DFT results

HISS gives the (110) surface of NbFe2In in Fm-3m (8.6 Å film) (remark: doubtful: this k-mesh is coarse for a metal) a workfunction of 4.7 eV.
LDA gives the (100) LaAuZn2Si surface in Imm2, no. 44 (12.7 Å film) a workfunction of 4.1 eV.
r²SCAN+rVV10 predicts that the (11-20) YbZnSn surface in P63mc, no. 186 (9.2 Å film) has a workfunction of 3.8 eV.
r²SCAN+rVV10 predicts that the (100) NbRhNi surface in Amm2, no. 38 (13.5 Å film) has a workfunction of 4.6 eV.
r2SCAN gives the (110) YZn2Ge2 surface in Cmcm, no. 63 (7.8 Å film) a workfunction of 4.2 eV.
r²SCAN+SOC gives the (010) TaV4Ga3 surface in Immm, no. 71 (10.3 Å film) a workfunction of 5.0 eV.
r2SCAN gives the (100) Nb5Sn surface in Cmmm, no. 65 (6.9 Å film) a workfunction of 4.6 eV.
PBEsol gives a slab model of the (11-20) surface of AgCu2 (about 8 Å thick ({211} on the underlying cubic axes), with Al for the outermost Ag) (remark: doubtful) a workfunction of 4.5 eV.